## tetragonal ordered KBr<sub>0.5</sub>I<sub>0.5</sub> (P4/mmm, tetragonal)
vdW-DF3-opt2 results
hole eff. mass (directional harmonic avg.): 1.046 m_0
isotropic shear modulus μ (Hill approximation): 7.68 GPa
modulus of elasticity (Hill average): 19.61 GPa
elastic stiffness coefficient c<sub>11</sub>: 24.72 GPa
elastic stiffness coefficient c<sub>12</sub>: 16.16 GPa